a regular Si-Si bond with added O near the interface of SiO2 on Si(001), 0.2 Å into the amorphous SiO2 from interface 2; HISS (remark: one site in one model; one charge is only metastable; the same calculation in HSE06 missed its lab check); transition level above valence band of Si (0/-2): 3.20 eV
the reaction SiF3CH3* → CH3* + SiF3* on Pt(111); rev-vdW-DF2 (remark: not checked against measurements); reaction energy (each species adsorbed separately): -0.80 eV